Calculated properties

MgNNi (P4₂/mmc, tetragonal) by GGA-PBEsol -> density of states within about 0.4 eV of the Fermi level 0.612 states/eV per atom
CoO₂Zn (Pc, monoclinic), Co_Zn[0] center, 32-atom cell, from the pure elements by r²SCAN (remark: doubtful: it includes the strain energy of another functional's geometry) -> defect formation energy 1.04 eV
WRh3 (C2/m), neutral Rh vacancy (site 2 of 3), 32-atom cell by r²SCAN -> mean outward shift of the defect site's first shell of neighbours -0.044 Å, largest shift of a host atom 0.089 Å
Nb2WCrC2 (P4mm) by optB88-vdW -> density of states within about 0.4 eV of the Fermi level 0.524 states/eV per atom
ordered Ge₀.₄Si₀.₆ (C2/c, monoclinic) by r²SCAN -> volume 21.1 Å³ per atom
Ga₇P₂Sb₅ (Cm, monoclinic), Zn_Ga center (site 1 of 7), 1 in 21 by SOGGA11 -> substitution energy 0.38 eV
Co₃Ti₅ (P4/mmm, tetragonal), Mo_Ti center (site 1 of 3), 1 in 20 by r²SCAN -> lattice constant a 2.996 Å, lattice constant c 12.67 Å, mean distance from the doped site to its 8 nearest neighbours 2.604 Å, change in volume per atom 0.128 %
Mn6Co5Ga (Cmmm) by PBEsol+DMFT -> largest lasting moment of a d shell in the paramagnet 3.353 μB, largest instantaneous moment of a d shell 3.553 μB